Computed values

formula & case & theory & remark & result \\
\hline
bare (110)-oriented tantalum surface & O atom (in C5O5W; bonded to C, and to 3 Ta of the surface; one of 3 alike) of reacted W(CO)6 (split into C5O5W (on Ta) and CO (on Ta)), coverage 0.81 per nm² & r2SCAN+rVV10 & other products may be lower & r(O-C) 1.40 angstrom; shortest O–Ta bond length to the surface 2.21 angstrom; max. O-Ta bond length (adsorbate-substrate) 2.29 angstrom; height above the topmost non-hydrogen atom of the adsorbate-free surface 1.5 angstrom \\
bare (0001)-oriented cobalt surface & O atom (in CO; bonded to C; one of 2 alike) of the adsorbed product of the step W(CO)5* → W(CO)4* + CO* (earlier: W(CO)6 dissociates at its bond to CO), coverage 1.19 per nm² & r2SCAN+rVV10 & the product may have lower forms & r(O-C) 1.18 angstrom; height above the topmost non-hydrogen atom of the adsorbate-free surface 2.7 angstrom \\
bare (001) surface of monoclinic HfO$_{2}$ & O atom (bonded to C and Si, and to 2 Hf of the surface) of intact adsorbed Si(OEt)4, coverage 0.95 per nm² & r2SCAN+rVV10 & the surface is metastable, as it has a lower form; partly dissociated, with a bond stretched by over 18%; at best metastable, as a reacted form is lower & r(O-C) 1.47 angstrom; r(O-Si) 1.95 angstrom; shortest O–Hf bond length to the surface 2.32 angstrom; max. O-Hf bond length (adsorbate-substrate) 2.39 angstrom; height above the topmost non-hydrogen atom of the adsorbate-free surface 0.6 angstrom \\
bare (110)-oriented molybdenum surface & O atom (bonded to C, and to 3 Mo of the surface) of intact adsorbed 2,2,6,6-tetramethyl-3,5-heptanedione (enol), coverage 0.65 per nm² & r2SCAN+rVV10 & - & r(O-C) 1.42 angstrom; shortest O–Mo bond length to the surface 2.10 angstrom; max. O-Mo bond length (adsorbate-substrate) 2.56 angstrom; height above the topmost non-hydrogen atom of the adsorbate-free surface 1.6 angstrom \\
α-cristobalite SiO$_{2}$(101) with 4.9 Q³ silanols/nm² & O atom (in CHCoO2; bonded to C and Co; one of 2 alike) of the adsorbed product of the step O-Co(C5H5)* + HCOOH → O-Co(O2CH)* + CpH (earlier: CoCp2 binds at O-H and loses Cp as CpH), coverage 0.61 per nm² & r2SCAN+rVV10 & the product may have lower forms & r(O-C) 1.25 angstrom; r(O-Co) 2.05 angstrom; height above the topmost non-hydrogen atom of the adsorbate-free surface 2.7 angstrom \\
diamond (carbon) & Ge-O pair (Ge$_{\mathrm{C}}$–O$_{\mathrm{C}}$), charge -2, Cs symmetry & RPBE at r2SCAN's lattice & - & O–C bond length at the defect 1.268 angstrom \\
pristine (10$\bar{1}$0) facet of β-phase Si$_{3}$N$_{4}$ & O atom (bonded to C) of intact adsorbed CO, coverage 0.76 per nm² & r2SCAN+rVV10 & a bond of the surface opens & r(O-C) 1.19 angstrom; height above the topmost non-hydrogen atom of the adsorbate-free surface 1.9 angstrom \\
bare (111)-oriented iridium surface & O atom (bonded to C and Ti, and to Ir of the surface; one of 3 alike) of intact adsorbed Ti(OiPr)4, coverage 0.63 per nm² & r2SCAN+rVV10 & - & r(O-C) 1.44 angstrom; r(O-Ti) 1.87 angstrom; bond length between adsorbate O and surface Ir 2.18 angstrom; height above the topmost non-hydrogen atom of the adsorbate-free surface 2.3 angstrom \\
bare (111)-oriented aluminum surface & O atom (in CO; bonded to C) of reacted CO2 (split into O (on Al) and CO (on Al)), coverage 0.91 per nm² & r2SCAN+rVV10 & other products may be lower & r(O-C) 1.14 angstrom; height above the topmost non-hydrogen atom of the adsorbate-free surface 3.3 angstrom \\
hydroxylated SnO$_{2}$(110) surface of rutile carrying 4.7 terminal plus 4.7 bridging OH per nm² & O atom (in CHO2; bonded to C, and to Sn of the surface) of the adsorbed product of the step OH* + HCOOH → O2CH* + H2O, coverage 0.78 per nm² & r2SCAN+rVV10 & the product may have lower forms & r(O-C) 1.29 angstrom; bond length between adsorbate O and surface Sn 2.08 angstrom; height above the topmost non-hydrogen atom of the adsorbate-free surface 0.1 angstrom \\
fluorinated w-ZnO(10$\bar{1}$0), 11.9 F nm⁻² & O atom (bonded to C, and to Zn of the surface) of intact adsorbed HCOOH, coverage 0.75 per nm² & r2SCAN+rVV10 & the surface is metastable, as it has a lower form; at best metastable, as a reacted form is lower & r(O-C) 1.23 angstrom; bond length between adsorbate O and surface Zn 2.11 angstrom; height above the topmost non-hydrogen atom of the adsorbate-free surface -0.3 angstrom \\